Simulation summary

Mo2S2SeTe [P3m1, trigonal] was studied in r²SCAN (remark: doubtful: it includes the strain energy of another functional's geometry), where its enthalpy of formation equals -0.49 eV atom⁻¹.
Within optB88-vdW, ScInGa2N4 [I-4, tetragonal] is found to have a volume per atom of 13.5 Å3/atom.
Cd2SnHgS2Te2 [Cm] was studied in r²SCAN, where its DOS within ~0.4 eV of E_F equals 0.095 states/eV per atom.
Within r²SCAN, Y2HfN3 [I4/mmm] is found to have an enthalpy of formation of -1.94 eV atom⁻¹.
Within GGA-PBEsol, AgCdIrH6 [F-43m, cubic] (in the NaCdIrH6 lattice) (remark: without LO-TO splitting) is found to have a top zone-centre optical mode of 2059 1/cm.
H2Pb2Se2BrCl [Cm, monoclinic] was studied in r2SCAN+rVV10, where its average distance between Br and its 3 nearest neighbours equals 3.031 Å and its average distance between Cl and its 3 nearest neighbours equals 2.828 Å.
Within MACE-MPA-0 (machine-learned potential), titanium orthosilicate (TiSiO4) [F-43m, cubic] is found to have a VRH shear modulus G of 26.73 GPa, an E_VRH of 73.93 GPa, a second-order elastic constant C11 of 127.2 GPa, a second-order elastic constant C12 of 94.15 GPa, a second-order elastic constant C44 of 36.92 GPa and a Poisson's ratio (Hill) of 0.383.
Within HSE, Ta2CN [P3m1, trigonal] is found to have an enthalpy of formation of -0.39 eV atom⁻¹.
Cu10AgAu [C2/m, monoclinic] was studied in MACE-MPA-0 (machine-learned potential), where its enthalpy of formation equals 0.02 eV atom⁻¹.
Within r²SCAN, TiW2C2 [Immm, orthorhombic] is found to have a DOS within ~0.2 eV of E_F of 0.403 states/eV per atom.
Within r2SCAN+D3(BJ), Cd2Ge [Fm-3m, cubic] is found to have an enthalpy of formation of 0.11 eV atom⁻¹.
Within PET-MAD-S 1.6+D3(BJ) (machine-learned potential), LiClF2 [C2/m] is found to have a lowest optical phonon frequency at Γ (imaginary shown as negative) of 124.1 1/cm.